TiSe3 (titanium triselenide) (P21/m, monoclinic)
functional: r2SCAN+D3(BJ)
formation energy: -0.97 eV/atom

Ti7CN6 (C2/m, monoclinic), neutral Ti-site vacancy (V_Ti) (site 4 of 4), 42-atom supercell, referenced to the pure elements
functional: r2SCAN+rVV10
formation energy: 3.34 eV

Sn2GaLa6(10-10) surface (P-62m, hexagonal), 14.1 Å thick
functional: PBEsol
work function: 2.73 eV

KAsSeO6(11-20) surface (P312, trigonal), 7.3 Å thick
functional: r2SCAN
electron affinity: 4.89 eV

Na2LiCoH6 (P-3m1), (11-20) surface, 7.5 Å film
functional: r2SCAN+rVV10
electron affinity: 2.79 eV

CsH2I(010) surface (Pmmn, orthorhombic), 11.1 Å thick
functional: LDA
calculated band gap: 3.72 eV

ZrSnSiGeO8 (I-4m2)
functional: rigid-ion Morse (force field)
bulk modulus: 224 GPa

VPd2 (Immm), (100) surface, 6.7 Å film
functional: HLE17
remark: doubtful
work function: 4.56 eV

La5As4S(110) surface (I4/mmm, tetragonal), 9.1 Å thick
functional: PBEsol
work function: 3.20 eV

ZrKSe2F(010) surface (P21/m, monoclinic), 5.7 Å thick
functional: LDA
electron affinity: 4.34 eV

PdP2S6 (C2, monoclinic), 2D slab, 2 monolayers
functional: LDA
electron affinity: 5.49 eV

2H-cuprous aluminate(10-10) surface, 9.9 Å thick
functional: r2SCAN+D3(BJ)
electron affinity: 3.07 eV